DFT results

With PBEsol ΔSCF on r2SCAN+rVV10 geometries, we obtain for a surface Rh atom (bonded to 9 Rh, and to 2 C of the adsorbate; 0.2 Å above the adsorbate-free surface's top heavy atom) beside intact adsorbed Pt(MeCp)Me3 on bare Rh(111) (coverage 1.01 per nm²) (remark: its lab check passed, but had no case like this; partly dissociated, with a bond stretched by over 18%) a Rh 3d5/2 core-level binding energy (CLBE, Fermi-level reference, aligned to one measured peak) of 307.20 eV and a Rh 3d5/2 BE shift from the substrate signal of -0.02 eV.